[r2SCAN+rVV10] RaMn2As2 (space group I4/mmm, #139): hole mass (in the ab plane) = 1.6 m_e, hole mass (along c) = 0.51 m_e
[r2SCAN+rVV10] ordered K0.5Na0.5AgI2 (space group I222, #23): electron mass (along a) = 0.46 m_e, electron mass (along b) = 0.52 m_e, electron mass (along c) = 1.0 m_e
[r2SCAN+rVV10] Li2Pb3ZrSe6 (space group C2/m, #12): mean Bader charge (Li) = 0.91 e, mean Bader charge (Pb) = 0.96 e, mean Bader charge (Zr) = 2.05 e, mean Bader charge (Se) = -1.12 e
[r2SCAN+rVV10] KLaI4 (space group P2/m, #10): mean electron mass = 2.60 m_e